First-principles data

[binary-encounter-Bethe (BEB) theory on G0W0 levels//ωB97X-D3(BJ)] gaseous SiMe(NC4H8), name: methyl(pyrrolidino)silicon (remark: not checked against measurements): ionization rate constant K_iz for Maxwellian electrons at T_e = 2 eV = 9.1e-16 m³/s, ionization rate constant K_iz for Maxwellian electrons at T_e = 3 eV = 5.9e-15 m³/s, ionization rate constant K_iz for Maxwellian electrons at T_e = 5 eV = 3.3e-14 m³/s, ionization rate constant K_iz for Maxwellian electrons at T_e = 10 eV = 1.5e-13 m³/s
[HSE06] HfZrO4 (Pc), W–Y defect pair (W_{Hf}–Y_{Hf}), polar orthorhombic phase, Hf and Zr in alternate (001) planes, charge -1, spin 1, about C1 symmetry, nucleus: W with 7 O at 2.03 to 2.29 Å, part of the defect and with the most spin (remark: transition-metal guests' couplings missed their lab check; much of the isotropic part may be the PAW potential's error; the PAW potential made test molecules' isotropic parts too large; the orbital term is left out, and may be large; the isotropic part lacks core polarization; in a test radical the isotropic part was over 25% off the all-electron value): ¹⁸³W isotropic hyperfine coupling constant = -181 MHz
[r²SCAN] cubic diamond (C), S–S defect pair (S_{C}–S_{C}), C2h, q = +1: d_avg(S–C) for the second of two defect S atoms (3 C neighbors) = 1.704 Å, interatomic distance d_S–C averaged over 3 C atoms adjacent to one member of the defect's S pair = 1.705 Å, total spin magnetic moment = 1 μB
[PBEsol ΔSCF on r2SCAN+rVV10 geometries] fluorinated (-111) surface of monoclinic HfO2 with 18.3 F atoms per nm², surface Hf atom (bonded to 7 O and F; 5.5 Å below the adsorbate-free surface's top heavy atom) beside intact adsorbed NMe3, surface coverage 0.76 nm⁻² (remark: its lab check passed, but had no case like this; the surface is metastable, as it has a lower form; a bond of the surface opens; less sure for a transition metal in a compound): ΔBE(Hf 4f7/2) vs. the substrate peak = 0.09 eV
[RPBE//rev-vdW-DF2] elementary step SiCH3(ads) + H(ads) → CH4(ads) + Si(ads) on Pt(111): reaction barrier referenced to the separately adsorbed reactants = 2.18 eV
[r2SCAN+rVV10] bare ruthenium (0001) substrate, band of the Ru-O stretch of O bonded to Mo and Ru (mixed with the Mo-Cl stretch of Cl bonded to Mo; the higher in wavenumber of 2 such; one mode per cell) at the reacting site after the step MoO2Cl2 → MoO2Cl* + Cl*, cell covering 1.0 square nanometres (remark: the product may have lower forms): average bond length for the stretching mode = 2.072 Å, longitudinal Cartesian force constant between the bonded atoms = 7.1 eV/Å², assigned motion's contribution to the vibrational band = 77 %
[B3LYP-D4/C-PCM with no outer waters] [AsO2(C3H2O4)(OH)]²⁻ in aqueous solution, tetrahedral, singlet, ligand bound by 1 carboxyl O; ligand, in any protonation state: malonate: r(As–O_carboxyl) = 1.864 Å, d(As–O_oxo) = 1.654 Å, As–O(hydroxide) bond distance = 1.749 Å
[CCSD(T)//ωB97X-D3(BJ)] gas-phase proton-transfer reaction MoH3Cl2 + H2 → MoH4Cl + HCl (remark: the same calculation in ωB97M-V missed its lab check on transition metals' reaction enthalpies): enthalpy change of the reaction at 298 K = 145.8 kJ mol⁻¹
[ωB97M-V/SMD//B3LYP-D4] the aqueous cleavage of the Si-O bond of Si(NH2)2(OH)-OSiH3 (a cluster model of silicon oxynitride) by HF with HCl, 3 further explicit waters, etchant at 1 mol/L, its parts already together, associative path (remark: this method missed its lab check): electronic energy of the sixth intermediate relative to the separated reactants (adduct) = -178.7 kJ/mol, electronic energy of the seventh transition state relative to the separated reactants (Si-O breaks) = -167.6 kJ/mol, electronic energy of the post-reaction complex with respect to the separated reactants = -188.3 kJ mol⁻¹
[r2SCAN+rVV10] one Ta atom on free-standing monolayer 1H-MoS2 with two S vacancies, one in each face and as close as they can be, at 4% biaxial tension, where it lands (remark: this method missed its lab check): atom–sheet distance, measured from the sheet's mid-plane = 1.52 Å
[harmonic transition-state theory on rev-vdW-DF2] reaction MoH2Cp2* → MoHCp2* + H* on Mo(321) precovered with 1.8 (Cp) per nm², 1.67 nm² of surface per periodic cell (remark: this method missed its lab check on clean surfaces' barriers; an adsorbate's ring lies on the surface, and has nearly left its metal; an adsorbed state may be short-lived; it may split as it lands; may be too fast, as any rise to the separated fragments isn't counted): log10 of the forward rate constant in s⁻¹ at 200 °C = 13.0, log10 of the forward rate constant in s⁻¹ at 300 °C = 13.1, log10 of the forward rate constant in s⁻¹ at 400 °C = 13.1
[GGA-PBEsol] wurtzite GaN with Ca on 12.5% of the cation sites and Ge on 12.5% of the cation sites, stress-free, one quasi-random Ga36Ca6Ge6N48 cell, lowest unconstrained path found for polarization reversal in 48 formula units (remark: not checked against measurements): transition-state energy for polarization switching, relative to the initial polar state = 77.3 meV per formula unit
[r2SCAN+rVV10//rev-vdW-DF2] splitting of CCHCCCHCHCC* into co-products CCCHCHCC* and CHC* on the (100) face of rhodium (remark: not checked against measurements): energy change of the surface reaction, each species adsorbed on its own = -0.63 eV
[HSE06] ordinary bond between two As atoms in the near-interface region of Al2O3 on (001)-oriented, As-terminated In0.5Ga0.5As, 1.2 Å into the In0.5Ga0.5As from interface 2, the lower As-terminated (001) face of In0.5Ga0.5As against Al2O3, at a site bonded to 1 Al + 1 As + 1 Ga + 1 In (remark: one site in one model): shortest distance across the site, As-As (charge state +1) = 4.87 Å
[r2SCAN ΔSCF on r2SCAN+rVV10 geometries] hydroxylated (0001) surface of hexagonal La2O3 with 10.0 OH groups per nm², O atom (bonded to H and C, and to La of the surface; donating an H bond to O) of intact adsorbed MeOH, surface coverage 0.83 nm⁻² (remark: its lab check passed, but had no case like this; one of several forms of this termination; the surface is metastable, as it has a lower form; the substrate's O line converged slowly; a bond of the surface opens; a little less sure, as it converged slowly): ΔBE(O 1s) vs. the substrate peak = 4.30 eV, final-state component of the O 1s CLS (referenced to the substrate line) = 1.91 eV
[transition-state theory on RPBE with r2SCAN+rVV10's prefactor] a single In adatom on Cu(110) (remark: the same calculation in r2SCAN+rVV10 missed its lab check on barriers): rate constant k_hop(25 °C) per path, second easiest direction = 7500 s⁻¹, rate constant k_hop(100 °C) per path, second easiest direction = 390000 s⁻¹, rate constant k_hop(250 °C) per path, second easiest direction = 3.6e+07 s⁻¹, rate constant k_hop(400 °C) per path, second easiest direction = 4.3e+08 s⁻¹